DFT results

Within LMBJ, neutral Pb_Ca in monoclinic Sr2CaPbS4 in P2/m, #10 (32-atom cell) is found to have a computed widest DOS gap near the Fermi level EF of 3.204 eV and a computed HOMO-LUMO energy gap ΔEHL of 3.204 eV. Within HSE06+D3(BJ), Sr_Bi in paraguanajuatite (Bi2Se3) (1 in 14) is found to have a computed widest DOS gap near the Fermi level EF of 1.004 eV and a computed HOMO-LUMO energy gap ΔEHL of 0.000 eV. As measured, undoped Bi2Se3 (tetradymite, R-3m) has a band gap of 0.27 eV (298 K).